Simulation summary

According to r2SCAN on HSE06 geometries, aluminum-site zirconium neighboring aluminum-site zirconium (Zr$_{\mathrm{Al}}$–Zr$_{\mathrm{Al}}$) in wurtzite aluminum nitride (charge +1, spin 1/2, about Cs symmetry, nucleus: Al with 4 N at 1.88 to 1.89 Å, 5.33 Å from the atom with the most spin) (remark: the isotropic part lacks core polarization) has an isotropic ²⁷Al HFCC of 12.7 MHz and an axial part b of the aluminum-27 hyperfine interaction (A∥ = A$_{iso}$ + 2b) of 0.67 MHz.
According to HSE06 hybrid DFT, aluminum-site magnesium neighboring an oxygen vacancy (Mg$_{\mathrm{Al}}$–V$_{\mathrm{O}}$) in theta-aluminium oxide (#12) (charge 0, spin 1/2, on the O site with 3 Al at a mean 1.83 Å and the Al site with 6 O at a mean 1.93 Å, about C1 symmetry, nucleus: Al with 3 O at 1.74 to 1.78 Å, with the most spin) (remark: this charge is never the stable one; the isotropic part lacks core polarization) has an isotropic ²⁷Al HFCC of 529 MHz and an axial part b of the aluminum-27 hyperfine interaction (A∥ = A$_{iso}$ + 2b) of 31.0 MHz.